First-principles data

| Compound | System | Functional | Remark | log10 of the desorption rate constant in s⁻¹ at 200 °C | log10 of the desorption rate constant in s⁻¹ at 300 °C | log10 of the desorption rate constant in s⁻¹ at 400 °C |
|---|---|---|---|---|---|---|
| F adatom on Mo(111) | - | detailed balance with unit sticking on optB88-vdW//rev-vdW-DF2 | the same calculation in rev-vdW-DF2 missed its lab check on binding energies | -42.5 | -32.6 | -25.7 |
| adsorbed Al(N(CH3)2)2Cl on the Al–Ni-terminated (110) surface of NiAl | - | detailed balance with unit sticking on RPBE//rev-vdW-DF2 | the same calculation in rev-vdW-DF2 missed its lab check on binding energies | 9.6 | 11.4 | 12.6 |
| Si(CH3)3(N(C(CH3)(NCH3))(CH3)) adsorbed on Ir(111) | - | detailed balance with unit sticking on optB88-vdW//rev-vdW-DF2 | the same calculation in rev-vdW-DF2 missed its lab check on binding energies | 1.9 | 5.4 | 7.9 |
| HN(CH3)2 adsorbed on Co(0001) | - | detailed balance with unit sticking on optB88-vdW//rev-vdW-DF2 | the same calculation in rev-vdW-DF2 missed its lab check on binding energies | 5.6 | 7.5 | 8.8 |
| AlH3 adsorbed on Al-terminated θ-CuAl2(001) | - | detailed balance with unit sticking on optB88-vdW//rev-vdW-DF2 | the same calculation in rev-vdW-DF2 missed its lab check on binding energies | -2.7 | 0.7 | 3.1 |
| surface-bound SiBrI3 on silicon-terminated tetragonal WSi2(112) | - | detailed balance with unit sticking on RPBE//rev-vdW-DF2 | the same calculation in rev-vdW-DF2 missed its lab check on binding energies; an adsorbate has partly split; some starts fell apart, so it may be short-lived | 8.6 | 9.9 | 10.8 |
| CH2CCHCCH* on NiSi(010) (Ni/Si termination, cell with b < a < c) | - | detailed balance with unit sticking on rev-vdW-DF2 | this method missed its lab check on binding energies | -26.2 | -17.9 | -12.2 |
| H2O adsorbate on NiSi2(111), Si-terminated | - | detailed balance with unit sticking on rev-vdW-DF2 | this method missed its lab check on binding energies | 12.7 | 13.0 | 13.2 |
| cyclo[CH(CH(CH3)2)CH2CH2CH(CH3)CH2CH2] adsorbed on Ru(10-15) | - | detailed balance with unit sticking on optB88-vdW//rev-vdW-DF2 | the same calculation in rev-vdW-DF2 missed its lab check on binding energies | 1.9 | 4.6 | 6.4 |
| IrF5 adsorbed on Al/Ir-terminated IrAl(110) | - | detailed balance with unit sticking on RPBE//rev-vdW-DF2 | the same calculation in rev-vdW-DF2 missed its lab check on binding energies; some starts fell apart, so it may be short-lived | -29.4 | -20.9 | -15.1 |
| TiCl3 adsorbed on an aluminum-terminated γ-TiAl(110) slab | - | detailed balance with unit sticking on rev-vdW-DF2 | this method missed its lab check on binding energies | -11.0 | -6.0 | -2.6 |
| MoOBr adsorbed on Si-terminated tetragonal MoSi2(112) | - | detailed balance with unit sticking on rev-vdW-DF2 | this method missed its lab check on binding energies | -41.9 | -31.3 | -23.9 |
| N2 adsorbed on Mo/N-terminated β-Mo2N(001) | - | detailed balance with unit sticking on optB88-vdW//rev-vdW-DF2 | the same calculation in rev-vdW-DF2 missed its lab check on binding energies | 2.6 | 5.0 | 6.8 |
| O2 adsorbed on Rh(211) | - | detailed balance with unit sticking on r2SCAN+rVV10//rev-vdW-DF2 | the same calculation in rev-vdW-DF2 missed its lab check on binding energies; some starts fell apart, so it may be short-lived; the slab's lower magnetic state isn't used | -5.9 | -2.0 | 0.7 |
| RuO3 adsorbed on Al-terminated RuAl(100) | - | detailed balance with unit sticking on RPBE//rev-vdW-DF2 | the same calculation in rev-vdW-DF2 missed its lab check on binding energies | -37.2 | -27.5 | -20.7 |
| CH3CCH adsorbed at the Ni-terminated (100) face of δ-Ni2Si, with axes b < a < c | - | detailed balance with unit sticking on rev-vdW-DF2 | this method missed its lab check on binding energies | -3.2 | 0.3 | 2.8 |
| TaH3Cp2 adsorbed on Si-terminated TaSi2(10-12) | - | detailed balance with unit sticking on optB88-vdW//rev-vdW-DF2 | the same calculation in rev-vdW-DF2 missed its lab check on binding energies | 3.2 | 5.7 | 7.4 |
| CH3N(CH3)CH2CHNCH3 adsorbate on CoSi2(111), Si-terminated | - | detailed balance with unit sticking on r2SCAN+rVV10//rev-vdW-DF2 | the same calculation in rev-vdW-DF2 missed its lab check on binding energies | -5.2 | -0.9 | 2.2 |
| MoOI adsorbate on Mo3Si(110), Si-terminated | - | detailed balance with unit sticking on RPBE//rev-vdW-DF2 | the same calculation in rev-vdW-DF2 missed its lab check on binding energies | -22.8 | -15.6 | -10.6 |
| SiH4 adsorbate on Si-terminated RhSi(011) with the MnP structure (lattice axes b < a < c) | - | detailed balance with unit sticking on r2SCAN+rVV10//rev-vdW-DF2 | the same calculation in rev-vdW-DF2 missed its lab check on binding energies | 10.1 | 10.9 | 11.5 |
| CpH adsorbed on Hf/N-terminated HfN(100) | - | detailed balance with unit sticking on rev-vdW-DF2 | this method missed its lab check on binding energies; the program warned about an electronic state | -0.3 | 2.8 | 5.0 |
| NbCl4 adsorbate on NbSi2(10-12), Si-terminated | - | detailed balance with unit sticking on rev-vdW-DF2 | this method missed its lab check on binding energies | -11.5 | -6.3 | -2.6 |
| cyclo[C(O)CH2CHCHCHCHCHCH](ads) on Cu(111) | - | detailed balance with unit sticking on rev-vdW-DF2 | this method missed its lab check on binding energies | 6.2 | 8.3 | 9.7 |
| HMe-amd adsorbed on Co/Si-terminated CoSi(100) | HMe-amd: N,N'-dimethylacetamidine | detailed balance with unit sticking on optB88-vdW//rev-vdW-DF2 | the same calculation in rev-vdW-DF2 missed its lab check on binding energies | 0.0 | 3.4 | 5.7 |